First-principles data

Compound  Case  Method  Remark  Result
Ir_2 cluster on the clean m-HfO$_2$(-111) surface  most stable structure located, not reacted with the substrate  rev-vdW-DF2  the same calculation in r2SCAN+rVV10 missed its lab check; rests on an intact structure that is metastable against reacting with the surface  energy gain per atom on clustering of isolated adatoms (positive if clustering is favourable) 1.29 eV; E$_{detach}$ (one atom to an isolated adatom) 2.58 eV; excess energy per atom relative to the bulk metal 3.35 eV; binding energy per atom relative to free atoms (positive = bound) 4.36 eV
5-atom cobalt nucleus on the clean distorted cubic TaN(100) surface  most stable structure located, not reacted with the substrate  RPBE  the same calculation in r2SCAN+rVV10 missed its lab check; a soft, vacancy-free slab, unlike the real crystal  energy gain per atom on clustering of isolated adatoms (positive if clustering is favourable) 0.72 eV; E$_{detach}$ (one atom to an isolated adatom) 1.24 eV; excess energy per atom relative to the bulk metal 1.12 eV; binding energy per atom relative to free atoms (positive = bound) 3.23 eV; fragmentation energy into adsorbed clusters of 3 and 2 atoms 1.56 eV
Ag_6 on TiN(111) with the next N plane completely substituted by O  most stable structure located, not reacted with the substrate  RPBE  the same calculation in r2SCAN+rVV10 missed its lab check; an idealized termination  energy gain per atom on clustering of isolated adatoms (positive if clustering is favourable) 0.68 eV; E$_{detach}$ (one atom to an isolated adatom) 0.36 eV; excess energy per atom relative to the bulk metal 0.80 eV; binding energy per atom relative to free atoms (positive = bound) 1.21 eV; fragmentation energy into adsorbed clusters of 4 and 2 atoms 1.06 eV; fragmentation energy into adsorbed clusters of 3 and 3 atoms 0.07 eV
Mo5 cluster on Rh(111)  most stable structure located, not reacted with the substrate  RPBE  the same calculation in r2SCAN+rVV10 missed its lab check  energy gain per atom on clustering of isolated adatoms (positive if clustering is favourable) 0.37 eV; excess energy per atom relative to the bulk metal 0.94 eV; binding energy per atom relative to free atoms (positive = bound) 4.71 eV; fragmentation energy into adsorbed clusters of 3 and 2 atoms 0.94 eV
Rh3 cluster on Cu(100)  most stable structure located, not reacted with the substrate  PBEsol  the same calculation in r2SCAN+rVV10 missed its lab check  energy gain per atom on clustering of isolated adatoms (positive if clustering is favourable) 0.52 eV; E$_{detach}$ (one atom to an isolated adatom) 0.88 eV; excess energy per atom relative to the bulk metal 1.29 eV; binding energy per atom relative to free atoms (positive = bound) 5.38 eV
Ag4 cluster on Pt(111)  most stable structure located, not reacted with the substrate  r2SCAN+rVV10  this method missed its lab check; the program warned about an electronic state  energy gain per atom on clustering of isolated adatoms (positive if clustering is favourable) 0.11 eV; E$_{detach}$ (one atom to an isolated adatom) 0.20 eV; excess energy per atom relative to the bulk metal -0.01 eV; binding energy per atom relative to free atoms (positive = bound) 3.18 eV; fragmentation energy into adsorbed clusters of 2 and 2 atoms 0.38 eV
3-atom Ir cluster on β-Si3N4(0001) with 6.0 Si-H and 6.0 NH per nm²  lowest-energy configuration found, surface reaction allowed  PBEsol  the same calculation in r2SCAN+rVV10 missed its lab check; it reacts with the surface, and a lower structure may well be missing  energy gain per atom on clustering of isolated adatoms (positive if clustering is favourable) 1.68 eV; excess energy per atom relative to the bulk metal 2.03 eV; binding energy per atom relative to free atoms (positive = bound) 6.35 eV
Mo_4 on single-layer WS$_2$  most stable structure located, not reacted with the substrate  rev-vdW-DF2  the same calculation in r2SCAN+rVV10 missed its lab check  energy gain per atom on clustering of isolated adatoms (positive if clustering is favourable) 2.68 eV; E$_{detach}$ (one atom to an isolated adatom) 3.96 eV; excess energy per atom relative to the bulk metal 3.07 eV; binding energy per atom relative to free atoms (positive = bound) 3.69 eV; fragmentation energy into adsorbed clusters of 2 and 2 atoms 3.35 eV